Calculated properties

compound; space group; case; theory; density of states within about 0.4 eV of the Fermi level [states/eV per atom]
ScY2La3Te6; C2/m; neutral Te vacancy (VTe) (next to 3 La, 2 Sc and 1 Y), 36-atom simulation cell; DFT-HSE06; 0.548